DFT results

ordered In0.5Ga0.5N (space group Cc), neutral interstitial copper, 32-atom host supercell, chemical potentials taken from the elemental phases by DFT (LDA) (remark: doubtful: it includes the strain energy of another functional's geometry) => formation energy 3.6 eV
CrLa3BeS7 (space group P63), neutral interstitial oxygen, 24-atom host supercell, chemical potentials taken from the elemental phases by DFT (r2SCAN) (remark: not the ground state) => formation energy -1.0 eV
RuCrNb2N2 (space group P4mm), neutral vacancy on the nitrogen sublattice (next to 1 Cr and 5 Nb), 24-atom host supercell, chemical potentials taken from the elemental phases by DFT (r2SCAN) => formation energy 2.1 eV
IrTiGe (space group P-62c), neutral germanium-on-iridium antisite (10-fold site), 36-atom host supercell, chemical potentials taken from the elemental phases by hybrid DFT (HSE06) (remark: doubtful: it includes the strain energy of another functional's geometry) => formation energy 2.4 eV
Nb2TiGe6 (space group C222), neutral vacancy on the niobium sublattice, 36-atom host supercell, chemical potentials taken from the elemental phases by OFR2 (remark: doubtful: it includes the strain energy of another functional's geometry) => formation energy 3.1 eV
FeMgLiO3 (space group C2), neutral vacancy on the iron sublattice, 36-atom host supercell, chemical potentials taken from the elemental phases by DFT (r2SCAN) (remark: doubtful) => formation energy 4.2 eV
Al6Ni3Pt2Ir (space group P4mm), neutral iridium-on-nickel antisite (next to 8 Al), 48-atom host supercell, chemical potentials taken from the elemental phases by r²SCAN+rVV10 => formation energy -0.6 eV
AlIn2P3 (space group P21), neutral vacancy on the phosphorus sublattice (next to 3 Al and 1 In), 24-atom host supercell, chemical potentials taken from the elemental phases by DFT (r2SCAN) (remark: doubtful: it includes the strain energy of another functional's geometry) => formation energy 3.9 eV
KTO (space group Cmmm), neutral vacancy on the oxygen sublattice (site 2 of 3), 40-atom host supercell, chemical potentials taken from the elemental phases by DFT (LDA) (remark: doubtful: it includes the strain energy of another functional's geometry) => formation energy 6.5 eV
Pt3RuCa2Si4 (space group P-4m2), neutral calcium-on-silicon antisite (site 2 of 3), 40-atom host supercell, chemical potentials taken from the elemental phases by DFT (r2SCAN) => formation energy 0.7 eV
SnTiS4 (space group P-3m1), neutral titanium-on-tin antisite, 36-atom host supercell, chemical potentials taken from the elemental phases by r²SCAN+D3(BJ) => formation energy -2.5 eV
ZrMnLi2Se4 (space group P2/m), neutral vacancy on the zirconium sublattice, 32-atom host supercell, chemical potentials taken from the elemental phases by DFT (LDA) (remark: not the ground state; doubtful: it includes the strain energy of another functional's geometry) => formation energy 4.6 eV